{"compound": "ordered Sc₀.₅Al₀.₅N", "space_group": "P3m1, no. 156", "method": "LDA", "remark": "doubtful", "hole mass (harmonic mean over directions) [m_e]": 2.217}
{"compound": "InCaNaF₆", "space_group": "P3, no. 143", "method": "PBEsol", "remark": "doubtful", "hole mass (harmonic mean over directions) [m_e]": 5.733}
{"compound": "BeCdZn2S4", "space_group": "R3m", "method": "optB88-vdW", "hole mass (harmonic mean over directions) [m_e]": 0.530}
{"compound": "ordered Cs₀.₅Rb₀.₅MgSb", "space_group": "P4mm, no. 99", "method": "r2SCAN", "hole mass (harmonic mean over directions) [m_e]": 0.524}